Ge7Si5C2 (R3m) by SevenNet-l3i5 (machine-learned potential) => atomic volume 19.0 Å3/atom
KSeO2Cl (P2_1/m) by HSE06 => Debye temperature from elastic constants 132.1 K
TaNiGa (F-43m), +2% biaxial strain in the (001) plane, other dimensions held by PET-OMat-S (machine-learned potential) => softest optical mode frequency at q = 0 (negative if unstable) 179.4 cm^-1
SrAgZn2Sn (Imm2) by r2SCAN => density of states N(E) averaged over approximately E_F ± 0.2 eV 0.429 states/eV per atom, ħω_p (directional average) 5.637 eV, product of resistivity and electron mean free path, averaged over directions 12.90 10⁻¹⁶ Ω m²
Ag4ICl3 (Pm-3m) by PBEsol => atomic volume 22.0 Å3/atom
hexagonal ZrO (P-62m) by PBEsol => density of states N(E) averaged over approximately E_F ± 0.4 eV 0.109 states/eV per atom, highest Γ-point phonon frequency of the simulation cell 534.3 cm^-1
Mg2STe (I-42d) by PET-OMat-S (machine-learned potential) => atomic volume 28.2 Å3/atom
Sr2Pd3In (R-3m) by PBEsol => K_0 80 GPa
HgGa2Se2 (R-3m) by LDA (remark: doubtful: it relaxed to a cell whose proportions differ from the given one's by over 8%) => hole effective mass m_h* harmonically averaged over directions 0.159 m₀
Mg2Y2LuIn (P-3m1), +1.5% biaxial strain in (0001), no Poisson relaxation by PET-OMAD-S (machine-learned potential) => softest optical mode frequency at q = 0 (negative if unstable) 65.16 cm^-1
WH (P6_3/mmc) by r2SCAN => lattice parameter a 2.928 angstrom, cell length c 4.729 angstrom, theoretical density 17.48 g cm⁻³, ⟨d_NN⟩ 2.063 angstrom, shortest W–X distance (X in the first shell) 2.063 angstrom, largest W–ligand distance in the first coordination shell 2.063 angstrom
Mg3Zn2Se2Te3 (R3m), under biaxial strain of +2% in the (10-10) plane by PBEsol => atomic volume 29.0 Å3/atom